compound & case & theory & remark & E$_{em}$^vert (h⁺ capture, initial q = 0) [eV] & vertical absorption energy for exciting a valence band electron to the defect at charge +1 [eV] \\
\hline
monoclinic HfO$_{2}$ & Re-on-Hf substitution ($\mathrm{Re_{Hf}}$), μ$_{tot}$(q = +1) = 2 μB, μ$_{tot}$(q = 0) = 3 μB & HISS & a lower electronic state was found; the host also self-traps holes; such values missed their lab check & 1.79 & 5.15 \\